DFT results

crystal & space group & case & theory & result \\
\hline
Al$_2$B$_2$N$_3$P & Pmm2, orthorhombic & pressure: 2 GPa & rev-vdW-DF2 & lattice constant a 2.997 Å; lattice constant b 5.946 Å; lattice constant c 5.343 Å; density 2.591 g/cm³; mean distance to the nearest neighbour 1.603 Å \\
SrPbSn$_2$O$_6$ & Amm2, orthorhombic & uniaxial strain ∥ [010]: +1.5% & GGA-PBE & lattice constant a 4.173 Å; lattice constant b 8.335 Å; lattice constant c 8.115 Å; density 7.391 g/cm³; mean distance to the nearest neighbour 2.181 Å; shortest distance from Sn to its first shell of neighbours 2.058 Å \\
ordered Sc$_{0.8}$Al$_{0.2}$N & Immm, orthorhombic & under biaxial strain of +3% in the (001) plane & r²SCAN & lattice constant a 3.207 Å; lattice constant b 4.593 Å; lattice constant c 15.39 Å; density 4.055 g/cm³; mean distance to the nearest neighbour 2.200 Å; shortest distance from Al to its first shell of neighbours 2.145 Å \\
Pb$_2$HfTiO$_6$ & I4/m, tetragonal & under biaxial strain of -0.8% in the (001) plane & GGA-PBEsol & lattice constant a 5.592 Å; lattice constant c 8.128 Å; density 9.626 g/cm³; mean distance to the nearest neighbour 2.102 Å; shortest distance from Hf to its first shell of neighbours 2.057 Å; longest distance from Hf to its first shell of neighbours 2.078 Å \\